First-principles data

| Crystal | Symmetry | Case | Theory | Remark | Formation enthalpy [eV] |
|---|---|---|---|---|---|
| diamond cubic silicon | - | neutral interstitial lithium atom (Li_i), 32-atom host supercell, chemical potentials taken from the elemental phases | GGA-PBE | - | 0.30 |
| HfTiO4 (hafnium titanate) | C2/m | neutral oxygen vacancy (V_O) (site 1 of 4), 36-atom host supercell, chemical potentials taken from the elemental phases | r²SCAN | doubtful: it includes the strain energy of another functional's geometry | 6.54 |
| AlCu | R-3m | neutral interstitial carbon atom (C_i), supercell of 32 atoms, under aluminum-rich conditions | GGA-PBE | - | 1.91 |
| HfZrTi2O8 | C222 | neutral oxygen vacancy (V_O) (next to 2 Ti and 1 Zr), 36-atom host supercell, chemical potentials taken from the elemental phases | GGA-PBEsol | - | 5.18 |